## CdTlAsSe [R3m]
DFT-PBEsol results
elastic modulus C44: 14.98 GPa
ν_VRH: 0.338
polycrystalline longitudinal sound velocity: 3.274 km/s
isotropic aggregate V_S: 1.619 km/s
θ_D from elastic constants: 175.5 K

## Ba3Ti2Te6 [I4/mmm]
MACE-MPA-0 (machine-learned potential) results
elastic modulus C44: 6.65 GPa
ν_VRH: 0.330
polycrystalline longitudinal sound velocity: 3.012 km/s
isotropic aggregate V_S: 1.517 km/s
θ_D from elastic constants: 152.6 K

## HfV3P2 [I4mm]
MACE-MPA-0 (machine-learned potential) results
elastic modulus C44: 80.09 GPa
ν_VRH: 0.296

## Ca₂AsI [R3̄m]
PET-OMAD-S (machine-learned potential) results
elastic modulus C44: 17.04 GPa
ν_VRH: 0.231
polycrystalline longitudinal sound velocity: 3.768 km/s
isotropic aggregate V_S: 2.228 km/s
θ_D from elastic constants: 237.0 K

## La3O4At [P4/mmm]
PET-MAD-S 1.6 (machine-learned potential) results
elastic modulus C44: 21.27 GPa
ν_VRH: 0.248
polycrystalline longitudinal sound velocity: 3.677 km/s
isotropic aggregate V_S: 2.128 km/s
θ_D from elastic constants: 253.7 K

## Ti₂Pt₂InSb [I4̄2d]
PET-MAD-S 1.6+D3(BJ) (machine-learned potential) results
elastic modulus C44: 59.01 GPa
ν_VRH: 0.328
polycrystalline longitudinal sound velocity: 4.486 km/s
isotropic aggregate V_S: 2.269 km/s
θ_D from elastic constants: 281.5 K

## HgBe₂S₂Se [R3m]
PET-OMAD-S (machine-learned potential) results
elastic modulus C44: 31.23 GPa
ν_VRH: 0.299
polycrystalline longitudinal sound velocity: 4.495 km/s
isotropic aggregate V_S: 2.407 km/s
θ_D from elastic constants: 304.7 K

## HfZrWC2 [R3m]
SevenNet-0 (machine-learned potential) results
elastic modulus C44: 87.37 GPa
ν_VRH: 0.345
polycrystalline longitudinal sound velocity: 5.539 km/s
isotropic aggregate V_S: 2.692 km/s
θ_D from elastic constants: 374.1 K

## Ni₆Ge₂Si [P6̄2m]
MACE-MPA-0 (machine-learned potential) results
elastic modulus C44: 91.76 GPa
ν_VRH: 0.340
polycrystalline longitudinal sound velocity: 5.647 km/s
isotropic aggregate V_S: 2.778 km/s
θ_D from elastic constants: 410.0 K

## Zn5S2SeTe2 [R3m]
PET-OMat-S (machine-learned potential) results
elastic modulus C44: 22.02 GPa
ν_VRH: 0.290
polycrystalline longitudinal sound velocity: 4.180 km/s
isotropic aggregate V_S: 2.272 km/s
θ_D from elastic constants: 259.8 K

## BaLa₂ZnTe₅ [I4/mcm]
PET-MAD-S 1.6 (machine-learned potential) results
elastic modulus C44: 19.24 GPa
ν_VRH: 0.285
polycrystalline longitudinal sound velocity: 3.293 km/s
isotropic aggregate V_S: 1.805 km/s
θ_D from elastic constants: 185.9 K

## LaRh₂B₂N [I4/mmm]
PET-OMAD-S (machine-learned potential) results
elastic modulus C44: 59.04 GPa
ν_VRH: 0.337
polycrystalline longitudinal sound velocity: 5.753 km/s
isotropic aggregate V_S: 2.852 km/s
θ_D from elastic constants: 412.0 K